{"compound": "Hg2Zn5Cd3S2Te8", "space_group": "P1", "method": "HSE06", "remark": "doubtful: it includes the strain energy of another functional's geometry", "HgZn4STe4–HgCd4STe4 mixing energy (I-4 endmembers as reference) [meV per atom]": 4.257}